First-principles data

With r2SCAN+rVV10 with HSE06 band edges, we obtain for a rhombohedral Y2C(10-14)/tetragonal CdSnAs2(110) stack (remark: this method failed a lab check: a barrier's change between two metals on one substrate) an electron barrier of -0.392 eV and a hole barrier of 0.584 eV.